Calculated properties

Na₃LaU₂Se₆ [C2/m]; r2SCAN+rVV10; volume 27.1 A^3/atom
V₆O₇F₅ [P1]; r2SCAN+U; mean Bader effective charge Q_B of V 2.04 e; mean Bader effective charge Q_B of O -1.19 e; mean Bader effective charge Q_B of F -0.78 e
Sc₆GaP₂S₃ [C2/m]; r2SCAN; ρλ product along the least favorable axis 29.9 ×10⁻¹⁶ Ω m²
Cs₂SnP₂Se₆ [P2₁/c]; r2SCAN+rVV10; EFG tensor eigenvalue V_zz for Sn -9.40 ×10²¹ V/m²; electric field gradient asymmetry η at the tin nucleus 0.10
NdGeSi [Imma]; r2SCAN; bulk modulus B 77 GPa
Cs(NH₃)₂NH₂ [C222₁]; r2SCAN with spin–orbit coupling; hole-band spin splitting 0.00 meV; spin-splitting energy ΔE (CB) 0.00 meV
TlAgMnBr₄ [P2₁/m]; HSE06; largest magnitude of the magnetisation integrated over one Mn-centred atomic sphere 4.40 μ_B
BaPbGeS₄ [P2₁/m]; r2SCAN+rVV10; energy above the ground-state hull 0.0 meV atom⁻¹; cohesive energy 4.26 eV/atom; ρ 4.95 g/cm3; spin-orbit-corrected formation energy per atom -1.125 eV/atom
ScCrCo₂Sb₂ [Pmn2₁]; r2SCAN; magnetic moment 0.23 μB per atom
Nb5W3 [P4/mmm]; r2SCAN; shortest Nb–W distance 2.77 Å
Ba₄Ca₃ [I4/mmm]; r2SCAN; D(E_F) 0.74 per eV per atom
RuSe2 [Pnnm]; r2SCAN; bulk modulus B 141 GPa
Mg₄TaPd₅ [P4/mmm]; r2SCAN; average volume of magnesium atoms by Bader partitioning 5.5 Å3; average volume of tantalum atoms by Bader partitioning 14.8 Å3; average volume of palladium atoms by Bader partitioning 24.1 Å3
GdYO2 [R-3m]; r2SCAN; shear modulus 51.3 GPa; Young's modulus 133 GPa; Poisson's ratio ν 0.30; ρ 6.33 g/cm3; bulk modulus under hydrostatic loading 108 GPa; A_U 0.47
K₂MnF₅ [C2/c]; r2SCAN+U shifted to the HSE06 gap; refractive index at 589 nm for light polarized along c 1.41; n (E ∥ b, λ = 589 nm) 1.47; refractive index n at 589 nm for polarisation normal to (100) 1.48 [expt.: K2MnF5 (phase not stated): refractive index = 1.406 (at 656 nm, least principal value), refractive index = 1.449 (at 589 nm, greatest principal value)]
Ce₂Fe₁₇H₃ [R3̄m]; r2SCAN; average volume of cerium atoms by Bader partitioning 18.9 Å3; average volume of iron atoms by Bader partitioning 12.8 Å3; average volume of hydrogen atoms by Bader partitioning 4.6 Å3
BaYAuSi₃ [Fmmm]; r2SCAN; formation enthalpy -0.66 eV/atom
Ag6TeS2 [C2/c]; r2SCAN shifted to the HSE06 gap; refractive index in the long-wavelength limit 3.18; electronic part of the relative permittivity (ε_el) 10.1; refractive index at 589 nm 3.99; long-wavelength birefringence 0.234; optical birefringence at 589 nm 0.403; direct absorption onset at α = 1 μm⁻¹ 1.15 eV
Sc₂Nb₃Ge₄ [Pnma]; r2SCAN; mean Bader effective charge Q_B of Sc 1.52 e; mean Bader effective charge Q_B of Nb 0.77 e; mean Bader effective charge Q_B of Ge -1.34 e
Ca₂AgSn₃ [Cm]; r2SCAN; L* value 80; colour parameter a* 0.00; CIELAB b* -1; chroma (C*_ab) 1
Pb2PuCl8 [C2/m]; r2SCAN+rVV10; hole mass 11° off the a-axis 2.0 m₀; valence-band hole effective mass at an angle of 11° to the reciprocal axis c* 4.3 m₀; hole effective mass along b 42 m₀
LiPb₂NiO₆ [P1]; r2SCAN+U; site-resolved magnetic moment (Ni) 0.97 μ_B
Pb₄Te₂SeS [P2/m]; r2SCAN+rVV10; conduction-band effective mass normal to the (001) plane 0.16 m₀; effective electron mass in the b direction 0.19 m₀; m_e*[100] 0.20 m₀
YAuS2 [R-3m]; r2SCAN with spin–orbit coupling; hole-band spin splitting 0.00 meV; valence-band spin-splitting coefficient α 0.00 eV Å; spin-splitting energy ΔE (CB) 0.00 meV; spin-splitting strength α in the conduction band 0.00 eV Å